Simulation summary

According to PBEsol at r2SCAN's lattice, a scandium–hydrogen defect pair ($\mathrm{Sc_{Hf}}$–$\mathrm{H_{i}}$) in monoclinic HfZrO$_4$ (Pc) (polar orthorhombic phase, Hf and Zr in alternate (001) planes, charge -2, C1 symmetry, local vibrational mode: the 2nd highest of 3) has a mode frequency (harmonic) of 1288 1/cm.